DFT results

β-Si3N4 [P63/m], interstitial H next to interstitial O by HSE (remark: the host may rearrange around H_i–O_i(-1); the host may rearrange around O_i(-2)) → binding energy of the complex (Hᵢ• + Oᵢ′′ → (Hᵢ-Oᵢ)′, positive = bound) 2.92 eV
low quartz (SiO₂), nearest-neighbor Hᵢ–Vac_Si pair by HSE → binding energy of the complex (Fermi energy at the valence band edge, positive = bound) 1.84 eV, binding energy of the complex (neutral pair from neutral constituents, positive = bound) 5.06 eV